compound	case	method	remark	activation barrier relative to the adsorbed reactants [eV]	ΔE‡ measured from the separated reactants [eV]	energy barrier for the reverse reaction [eV]
Si0.5Ge0.5(100) with Si–OH and Ge–H on every dimer, alternating between the two sides of the row	etch step (*Ge)(*GeH)(*Si)Si(OH) + HF(g) → (*Ge)(*Si)SiF(OH) + *GeH2 (HF breaking the Si-Ge dimer bond), Si site with initial bond lengths Si–O 1.66 Å, Si–Si 2.36 Å, Si–Ge 2.40 and 2.46 Å, cleavage of the 2.46 Å bond, 1.22 nm² surface cell	rev-vdW-DF2//r²SCAN+rVV10	r2SCAN+rVV10 missed its lab check on barriers; one random arrangement of the alloy	1.49	0.86	2.20